Simulation summary

With r²SCAN, we obtain for AlAsClCu4Li2 [No. 129] a ρ of 5.14 g/cm^3, an energy of cohesion of 3.62 eV/atom and an electronic DOS g(EF) of 0.179 per eV per atom.
Calculations on Ru2IrO7 [Pnma] with r2SCAN+rVV10 yield a ρ of 7.99 g/cm^3, a signed distance to the hull of all other phases (positive above) of 12 meV atom⁻¹, an energy of cohesion of 5.14 eV/atom and an electronic DOS g(EF) of 0.23 per eV per atom.
Calculations on sodium cobalt pyrophosphate [No. 113] with r2SCAN+U+rVV10 yield a ρ of 3.09 g/cm^3 and a signed distance to the hull of all other phases (positive above) of 14 meV atom⁻¹.
With r²SCAN, we obtain for Hg4NiPd5 [No. 123] a ρ of 13.93 g/cm^3, a signed distance to the hull of all other phases (positive above) of 36 meV atom⁻¹, an energy of cohesion of 2.86 eV/atom and an electronic DOS g(EF) of 0.36 per eV per atom.
With r2SCAN+rVV10, we obtain for Mg2MoSe3 [No. 2] a ρ of 5.07 g/cm^3, a signed distance to the hull of all other phases (positive above) of 60 meV atom⁻¹ and an energy of cohesion of 4.07 eV/atom.
With r2SCAN+U, we obtain for F4NiPd [No. 31] a ρ of 5.36 g/cm^3 and a signed distance to the hull of all other phases (positive above) of 13 meV atom⁻¹.
With r2SCAN+U, we obtain for In2Ni3O6 [No. 12] a ρ of 6.77 g/cm^3.
Calculations on CaO8PbSb2 [No. 44] with r²SCAN yield a ρ of 6.61 g/cm^3 and an energy of cohesion of 4.40 eV/atom.
With r2SCAN+rVV10, we obtain for P4Ru3 [No. 2] a ρ of 7.27 g/cm^3, a signed distance to the hull of all other phases (positive above) of 62 meV atom⁻¹, an energy of cohesion of 5.50 eV/atom and an electronic DOS g(EF) of 0.15 per eV per atom.
Calculations on AgBi2RbSn [No. 164] with r²SCAN yield a ρ of 6.82 g/cm^3, a signed distance to the hull of all other phases (positive above) of 21 meV atom⁻¹, an energy of cohesion of 2.48 eV/atom and an electronic DOS g(EF) of 0.13 per eV per atom.
Calculations on Ba2Mg3O5 [No. 59] with r²SCAN yield a ρ of 5.08 g/cm^3, a signed distance to the hull of all other phases (positive above) of 42 meV atom⁻¹ and an energy of cohesion of 5.19 eV/atom.
With r²SCAN, we obtain for GaNTi [No. 123] (NSP calculation) a ρ of 5.52 g/cm^3, an energy of cohesion of 5.23 eV/atom and an electronic DOS g(EF) of 0.269 per eV per atom.
Calculations on O5PtSc2 [No. 9] (NSP calculation) with r²SCAN yield a ρ of 6.56 g/cm^3 and an energy of cohesion of 6.08 eV/atom.
Calculations on sodium hexafluoroantimonate [No. 206] with r²SCAN yield a ρ of 3.95 g/cm^3, a signed distance to the hull of all other phases (positive above) of 18 meV atom⁻¹ and an energy of cohesion of 3.82 eV/atom.
Calculations on Zr2AuIn2 [I41/amd] with r²SCAN yield a ρ of 8.92 g/cm^3, a signed distance to the hull of all other phases (positive above) of 86 meV atom⁻¹, an energy of cohesion of 4.38 eV/atom and an electronic DOS g(EF) of 0.39 per eV per atom.
Calculations on F3N2Ru2 [No. 15] with r2SCAN+rVV10 yield a ρ of 6.19 g/cm^3, an energy of cohesion of 4.81 eV/atom and an electronic DOS g(EF) of 0.247 per eV per atom.
With r²SCAN, we obtain for BaBi2CdIn [No. 166] a ρ of 7.11 g/cm^3, a signed distance to the hull of all other phases (positive above) of 5 meV atom⁻¹, an energy of cohesion of 2.56 eV/atom and an electronic DOS g(EF) of 0.03 per eV per atom.
With r2SCAN+rVV10, we obtain for CuSb2 [No. 205] a ρ of 7.73 g/cm^3, an energy of cohesion of 3.15 eV/atom and an electronic DOS g(EF) of 0.388 per eV per atom.
With r²SCAN, we obtain for ZrTiGe2N5 [P21/m] a ρ of 5.53 g/cm^3, a signed distance to the hull of all other phases (positive above) of 74 meV atom⁻¹ and an electronic DOS g(EF) of 0.14 per eV per atom.
With r2SCAN+rVV10, we obtain for InSbSiSn [No. 129] a ρ of 5.89 g/cm^3, a signed distance to the hull of all other phases (positive above) of 331 meV atom⁻¹, an energy of cohesion of 3.20 eV/atom and an electronic DOS g(EF) of 0.45 per eV per atom.
Calculations on Ni2O5Si [No. 14] with r2SCAN+U yield a ρ of 4.33 g/cm^3, a signed distance to the hull of all other phases (positive above) of 139 meV atom⁻¹ and an electronic DOS g(EF) of 0.07 per eV per atom.
Calculations on Nb7O17 [No. 115] with r²SCAN yield a ρ of 4.64 g/cm^3, a signed distance to the hull of all other phases (positive above) of 23 meV atom⁻¹, an energy of cohesion of 6.75 eV/atom and an electronic DOS g(EF) of 0.16 per eV per atom.
With r²SCAN, we obtain for LaMn2Si2 [I4/mmm] a ρ of 5.48 g/cm^3, a signed distance to the hull of all other phases (positive above) of -80 meV atom⁻¹, an energy of cohesion of 4.58 eV/atom and an electronic DOS g(EF) of 0.58 per eV per atom.
With r²SCAN, we obtain for CuRhTa [No. 62] a ρ of 13.23 g/cm^3, a signed distance to the hull of all other phases (positive above) of 6 meV atom⁻¹, an energy of cohesion of 6.12 eV/atom and an electronic DOS g(EF) of 0.29 per eV per atom.
Calculations on Cr2Rb2Se4Zn [No. 134] with r2SCAN+rVV10 yield a ρ of 4.52 g/cm^3, a signed distance to the hull of all other phases (positive above) of 111 meV atom⁻¹ and an energy of cohesion of 3.31 eV/atom.
Calculations on MgHfZn2 [Cmcm] with r²SCAN yield a ρ of 7.73 g/cm^3, a signed distance to the hull of all other phases (positive above) of 21 meV atom⁻¹, an energy of cohesion of 2.95 eV/atom and an electronic DOS g(EF) of 0.52 per eV per atom.
With r²SCAN, we obtain for Ge2N4Ti [No. 164] a ρ of 5.16 g/cm^3, a signed distance to the hull of all other phases (positive above) of 54 meV atom⁻¹ and an energy of cohesion of 5.14 eV/atom.
Calculations on YSc2Ge [Cmcm] with r²SCAN yield a ρ of 4.32 g/cm^3, a signed distance to the hull of all other phases (positive above) of 37 meV atom⁻¹, an energy of cohesion of 4.62 eV/atom and an electronic DOS g(EF) of 0.59 per eV per atom.
With r²SCAN, we obtain for B2Ca7 [No. 176] a ρ of 1.58 g/cm^3, a signed distance to the hull of all other phases (positive above) of 98 meV atom⁻¹, an energy of cohesion of 3.03 eV/atom and an electronic DOS g(EF) of 0.73 per eV per atom.
Calculations on CuMnP2Zn [No. 4] with r2SCAN+rVV10 yield a ρ of 5.72 g/cm^3, a signed distance to the hull of all other phases (positive above) of 89 meV atom⁻¹, an energy of cohesion of 3.54 eV/atom and an electronic DOS g(EF) of 0.22 per eV per atom.
Calculations on Cr8B [P63mc] with r²SCAN yield a ρ of 6.48 g/cm^3, a signed distance to the hull of all other phases (positive above) of 209 meV atom⁻¹ and an energy of cohesion of 3.67 eV/atom.
With r²SCAN, we obtain for BrC2ClSSc4 [No. 186] a ρ of 3.54 g/cm^3, a signed distance to the hull of all other phases (positive above) of 7 meV atom⁻¹ and an energy of cohesion of 5.71 eV/atom.